Computed values

Calculations on tetragonal HfO₂ (+2.4% uniaxial strain parallel to [001]) with MACE-MPA-0+D3(BJ) (machine-learned potential) yield an E_strain of 5.254 meV/atom and a uniaxial stress σ (positive in tension) of 6.028 GPa.
Calculations on In5PAs4 (R3m) with GGA-PBEsol yield a volume of 27.6 Å³ per atom.
Calculations on trigonal ZnMg₂O₃ (P3̄m1, no. 164) (under biaxial strain of +1.5% in the (0001) plane) with GGA-PBEsol yield a lowest optical-branch frequency at the BZ center (negative for an imaginary mode) of 133.8 cm-1, a one-third of the trace of the high-frequency dielectric tensor of 3.769, a zero-frequency electronic refractive index (directional average) of 1.941 and a signed birefringence (nε − nω) of -0.031.
Calculations on trigonal AlInCu₂O₄ (P3̄m1, no. 164) (under biaxial strain of +0.8% in the (0001) plane) with GGA-PBEsol yield an a of 3.093 Å, a c-axis lattice parameter of 11.49 Å, a theoretical density of 5.805 g/cm³, an average nearest-neighbor distance ⟨dNN⟩ of 1.894 Å, a d_min(Al–first shell) of 1.998 Å and a maximum distance from Al to its first-shell neighbors of 1.998 Å.
Calculations on orthorhombic Zr₂Hf₃CN₄ (Immm, no. 71) with MACE-MPA-0 (machine-learned potential) yield a lowest optical-branch frequency at the BZ center (negative for an imaginary mode) of 102.7 cm-1.
With LDA, we obtain for trigonal ScInN₂ (P3m1, no. 156) (P3m1 site ordering, fraction of unlike pairs = 12%) a theoretical density of 5.580 g/cm³, an average nearest-neighbor distance ⟨dNN⟩ of 2.094 Å, an a of 3.595 Å and a c-axis lattice parameter of 19.97 Å.
Calculations on orthorhombic TiW₃Se₆Te₂ (Pmm2, no. 25) with PBE+D3(BJ) yield a volume of 21.3 Å³ per atom.
Calculations on rhombohedral InSbNi₂O₆ (R3, no. 146) with PET-OMat-S+D3(BJ) (machine-learned potential) yield a volume of 11.3 Å³ per atom.
With vdW-DF-C09, we obtain for tetragonal AlZr (P4/mmm, no. 123) a volume of 19.0 Å³ per atom.
Calculations on Pb5SSe4 (I4/mmm) with GGA-PBEsol yield a polycrystalline shear modulus in the Voigt-Reuss-Hill approximation of 30.65 GPa, a polycrystalline Young's modulus (Hill) of 77.52 GPa, a stiffness matrix element C11 of 94.11 GPa, a stiffness matrix element C12 of 58.02 GPa and a stiffness matrix element C13 of 12.38 GPa.
Calculations on monoclinic VZrCr₄C₄ (C2/m, no. 12) with LDA (remark: doubtful: it includes the strain energy of another functional's geometry) yield an enthalpy of formation of -0.15 eV/atom.
With GGA-PBEsol, we obtain for BaCuP (P63/mmc) a volume of 22.5 Å³ per atom.
Calculations on a sheet of SnSe2 with r²SCAN yield an electron band mass of 0.33 m_0.
With PET-MAD-S 1.6+D3(BJ) (machine-learned potential), we obtain for monoclinic W₂GaCuO₈ (P2, no. 3) a K0 of 163 GPa.
Calculations on W2MoSi6 (C2/m) (-1% biaxial strain in the (010) plane) with GGA-PBEsol yield a calculated band gap of 0.00 eV.
With TPSS, we obtain for cubic BiFePb₂O₆ (Fm3̄m, no. 225) (remark: not the ground state) a maximum site-projected spin moment of 2.391 Bohr magnetons.
With LDA, we obtain for Al4PAs2Sb (Pmm2) an electron band mass of 0.26 m_0.
Calculations on tetragonal Pd₂BaP₂ (P4/mmm, no. 123) with rev-vdW-DF2 yield a D(E) averaged from about 0.2 eV below to about 0.2 eV above EF of 0.392 states/eV per atom.
Calculations on orthorhombic Zr₄O₇Te (Pmm2, no. 25) (+1.2% uniaxial strain parallel to [010]) with GGA-PBEsol yield a maximum distance from O to its first-shell neighbors of 2.241 Å and an average transverse strain of -0.202 %.
With GGA-PBE, we obtain for tetragonal SnHfSi₂O₈ (I4̄m2, no. 119) (+4.5% [100]/[001] shear strain) an average nearest-neighbor distance ⟨dNN⟩ of 1.715 Å, a d_min(Sn–first shell) of 2.105 Å and a maximum distance from Sn to its first-shell neighbors of 2.402 Å.
Calculations on CuPt-ordered GaInP₂ (under biaxial strain of +2% in the (0001) plane) with GFN1-xTB (tight binding) yield an E_strain of 7.905 meV/atom and an avg. in-plane stress (+ = tension) of 2.558 GPa.
Calculations on NbSiC2 (P3m1) with PET-OMat-S (machine-learned potential) (remark: without LO-TO splitting) yield a highest-frequency Γ mode without LO–TO splitting of 772 cm-1.
Calculations on trigonal Al₂TaHf (P3m1, no. 156) with GGA-PBE yield a calculated band gap of 0.00 eV.
With PBE+U, we obtain for orthorhombic VCaNa₂F₇ (Imma, no. 74) an enthalpy of formation of -3.40 eV/atom.
With MACE-MPA-0+D3(BJ) (machine-learned potential), we obtain for Mg7SiN6 (Ibam) (-0.8% biaxial strain in the (001) plane) a volume of 11.0 Å³ per atom.
Calculations on orthorhombic Ga₄O₄TeSe (Cmmm, no. 65) with r²SCAN (remark: doubtful) yield a D(E) averaged from about 0.2 eV below to about 0.2 eV above EF of 0.198 states/eV per atom.
With GGA-PBEsol, we obtain for trigonal Pb₃S₂Se (P3̄m1, no. 164) a lowest optical-branch frequency at the BZ center (negative for an imaginary mode) of 29.65 cm-1.
With GGA-PBEsol, we obtain for rhombohedral Cu₂Ni₂Co (R3m, no. 160) (pressure: 10 GPa) a D(E) averaged from about 0.2 eV below to about 0.2 eV above EF of 0.914 states/eV per atom, a spin polarization around the Fermi energy of -51.04 % and a maximum site-projected spin moment of 1.560 Bohr magnetons.
With MS2, we obtain for monoclinic Zr₃Hf₃SiC₂N₃ (Cm, no. 8) (+1.6% biaxial strain in (001), no Poisson relaxation) a D(E) averaged from about 0.4 eV below to about 0.4 eV above EF of 0.272 states/eV per atom.
With GGA-PBE, we obtain for monoclinic FeMoB₈ (C2/m, no. 12) an a of 7.359 Å, a cell parameter along the b axis of 3.006 Å, a c-axis lattice parameter of 7.281 Å, a theoretical density of 4.967 g/cm³, an average nearest-neighbor distance ⟨dNN⟩ of 1.808 Å and a conventional unit cell angle β of 98.44 degrees.
Calculations on BeS2 (Cccm) with HSE06@PBE yield a calculated band gap of 2.06 eV.
With r²SCAN, we obtain for cubic SnAuLi₂ (F4̄3m, no. 216) an enthalpy of formation of -0.57 eV/atom.